{"compound": "Mo on the Si site at the (114)[1-10] symmetric tilt grain boundary in C11b WSi2", "system": "one solute atom per 0.82 nm²", "method": "RPBE", "remark": "not checked against measurements", "min E_seg vs. substitutional solute in bulk WSi2 (E_seg < 0: segregation favored) [eV]": -3.01}
{"compound": "substitutional C on Si sites at the WSi2(110)/TiN(111) interface (tetragonal WSi2, N-terminated TiN)", "system": "substituting for Si 1.5 Å from the interface plane, one solute atom per 0.71 nm², matched at 4:9 surface cells, rotated by 0.2°, TiN strained by 1.2% and 0.4%", "method": "DFT (r2SCAN)", "remark": "not checked against measurements; an idealized interface, with no sites tried inside the TiN", "bulk-to-segregation-site energy difference for the solute, substitutional in bulk WSi2 as reference (negative = exothermic segregation) [eV]": -1.57}